When Nb_i in diamond cubic Si (space group Fd-3m) (charge +1, spin 1, about C3v symmetry, nucleus: Si with 4 Si at 2.33 to 2.36 Å, 4.82 Å from the atom with the most spin, mean of 3 alike) is calculated with r²SCAN on HSE06 geometries (remark: sensitive to the k-mesh; the isotropic part lacks core polarization), the isotropic ²⁹Si hyperfine coupling a is -15.8 MHz and the axial ²⁹Si hyperfine coupling b (A∥ = a + 2b) is -1.93 MHz. We ran PBEsol on HSE06 geometries on the (H_i + B_Si) complex in β-Si3N4 (charge -1, spin 1/2, about C1 symmetry, nucleus: Si with 4 N at 1.73 to 1.76 Å, 2.57 Å from the atom with the most spin) (remark: this charge is never the stable one; the isotropic part lacks core polarization) and found that its isotropic ²⁹Si hyperfine coupling a is -3.37 MHz and its axial ²⁹Si hyperfine coupling b (A∥ = a + 2b) is -0.48 MHz. We ran DFT-HSE06 on the (C_i + Al_Si) complex in 4H-SiC (space group P63mc) (4H polytype, charge 0, spin 1/2, on the quasi-cubic site of Si, about Cs symmetry, nucleus: Si with 5 C at 1.84 to 1.98 Å, 1.98 Å from the atom with the most spin) (remark: the isotropic part lacks core polarization) and found that its isotropic ²⁹Si hyperfine coupling a is 31.1 MHz and its axial ²⁹Si hyperfine coupling b (A∥ = a + 2b) is 1.77 MHz. When B on Si's site next to interstitial H in α-quartz SiO2 (space group P3221) (charge -1, spin 1/2, about C1 symmetry, nucleus: Si with 4 O at 1.58 to 1.63 Å, 2.37 Å from the atom with the most spin) is calculated with DFT-HSE06 (remark: this charge is never the stable one; the isotropic part lacks core polarization), the isotropic ²⁹Si hyperfine coupling a is 6.42 MHz and the axial ²⁹Si hyperfine coupling b (A∥ = a + 2b) is -0.51 MHz.